## Sr2MnSnO6 [I4/m], (001) biaxial strain, ε∥ = +2.4%, ε⊥ = 0
r2SCAN+rVV10 results
magnetic moment: 0.30 μB per atom